[r²SCAN+rVV10] Co4N (tetracobalt nitride) in Pm-3m, Co-site Sb (12-fold site), 1 of 28 replaced: density of states within about 0.4 eV of the Fermi energy = 0.788 states/eV per atom, spin polarisation of the electronic states near the Fermi level = -74.37 %, cell spin magnetic moment = 43.83 μ_B, maximum site-projected spin moment = 2.114 μ_B
[r²SCAN] SnGe5C2 in Cm: density of states within about 0.4 eV of the Fermi energy = 0.039 states/eV per atom
[GFN1-xTB (tight binding)] MgTi2O4 in I41/amd: density of states within about 0.4 eV of the Fermi energy = 1.101 states/eV per atom
[r²SCAN] Fe5Sb4 in I4/m, neutral vacancy on the Sb sublattice, calculated in a cell of 27 atoms: density of states within about 0.4 eV of the Fermi energy = 0.571 states/eV per atom, spin polarisation of the electronic states near the Fermi level = -22.20 %, cell spin magnetic moment = 39.17 μ_B, maximum site-projected spin moment = 2.872 μ_B
[r²SCAN] CsGaP in Immm, neutral H interstitial, 30-atom cell: density of states within about 0.4 eV of the Fermi energy = 0.164 states/eV per atom
[HISS] W3TaS2Se6 in Pm, neutral W-on-Se antisite (site 5 of 6), calculated in a cell of 24 atoms: density of states within about 0.4 eV of the Fermi energy = 0.289 states/eV per atom
[BEEF-vdW] ZrMo2ReS8 in Pmm2: density of states within about 0.4 eV of the Fermi energy = 0.443 states/eV per atom
[HSEsol] IrAl5 in I4/mcm, neutral H interstitial, 24-atom cell: density of states within about 0.4 eV of the Fermi energy = 0.193 states/eV per atom
[HSEsol] Nb5Te4 in I4/m, Nb-site Cd (12-fold site), 1 of 15 replaced: density of states within about 0.4 eV of the Fermi energy = 0.503 states/eV per atom
[mBEEF] La7YCo3 in P3: density of states within about 0.4 eV of the Fermi energy = 1.103 states/eV per atom
[r²SCAN] WTa2Zr3C6 in P1, C-site Si (next to 2 Ta, 1 W and 3 Zr), 1 of 18 replaced: density of states within about 0.4 eV of the Fermi energy = 0.281 states/eV per atom
[optPBE-vdW] PdLaSi in P63/mmc: density of states within about 0.4 eV of the Fermi energy = 0.805 states/eV per atom
[HSE12s] Sn5Ge7 in P3, Sn-site In (next to 1 Ge and 3 Sn), 1 of 15 replaced: density of states within about 0.4 eV of the Fermi energy = 0.111 states/eV per atom
[OFR2] AlWNb6 in Pm-3, neutral vacancy on the W sublattice, calculated in a cell of 32 atoms: density of states within about 0.4 eV of the Fermi energy = 0.961 states/eV per atom
[WC] Au2W in Cmcm: density of states within about 0.4 eV of the Fermi energy = 0.749 states/eV per atom
[r²SCAN] Al4Ni3Ru3Nb2 in P1: density of states within about 0.4 eV of the Fermi energy = 0.510 states/eV per atom
[HSE] Cu3Ti in Pm-3m: density of states within about 0.4 eV of the Fermi energy = 0.684 states/eV per atom, spin polarisation of the electronic states near the Fermi level = 40.56 %, maximum site-projected spin moment = 1.429 μ_B
[N12-SX] MgScCu4 in F-43m, neutral Sc-on-Mg antisite, 48-atom cell: density of states within about 0.4 eV of the Fermi energy = 0.378 states/eV per atom
[GAM] In2ScTe4 in C2/m: density of states within about 0.4 eV of the Fermi energy = 0.473 states/eV per atom
[DFT-LDA] K2AuBr4 in P4/mmm, neutral K vacancy, 28-atom cell: density of states within about 0.4 eV of the Fermi energy = 0.325 states/eV per atom
[r²SCAN+D3(BJ)] ReMo2S5Te in Cm, Te-site Bi, 1 of 4 replaced: density of states within about 0.4 eV of the Fermi energy = 0.249 states/eV per atom
[DFT-LDA] GaMg3 in R-3m: density of states within about 0.4 eV of the Fermi energy = 0.355 states/eV per atom
[mBEEF] TiTaMo2 in P4/mmm: density of states within about 0.4 eV of the Fermi energy = 1.188 states/eV per atom
[DFT-LDA] Zr4Co7Ge6 in Im-3m, neutral Ge-on-Co antisite (6-fold site), 34-atom cell: density of states within about 0.4 eV of the Fermi energy = 0.730 states/eV per atom
[GGA-PBEsol] Y2IrPd3Ga4 in P-4m2, Si substituting for Ga (site 2 of 3), 1 in 12 (remark: doubtful: it relaxed to a cell whose proportions differ from the given one's by over 8%): density of states within about 0.4 eV of the Fermi energy = 0.533 states/eV per atom
[GGA-PBEsol] MoNb5C3N3 in P3m1, neutral C-on-N antisite (site 1 of 3), calculated in a cell of 48 atoms: density of states within about 0.4 eV of the Fermi energy = 0.389 states/eV per atom
[DFT-LDA] Ti4ZrN2 in R-3m: density of states within about 0.4 eV of the Fermi energy = 0.929 states/eV per atom
[HSE] TiHf2Se4Te2, nanosheet (remark: doubtful): density of states within about 0.4 eV of the Fermi energy = 0.120 states/eV per atom
[GGA-PBEsol] CuMgSb in Cmc21: density of states within about 0.4 eV of the Fermi energy = 0.166 states/eV per atom
[DFT-LDA] Ti6Pb2O in P-3m1, Bi substituting for Pb, 1 in 6: density of states within about 0.4 eV of the Fermi energy = 1.084 states/eV per atom
[MVS] Mn2ZrLiSe6 in P-3m1: density of states within about 0.4 eV of the Fermi energy = 0.315 states/eV per atom, spin polarisation of the electronic states near the Fermi level = 93.93 %, maximum site-projected spin moment = 3.915 μ_B
[OFR2] PdPtSi in Pm, Pt-site Ga (site 1 of 3), 1 of 12 replaced: density of states within about 0.4 eV of the Fermi energy = 0.177 states/eV per atom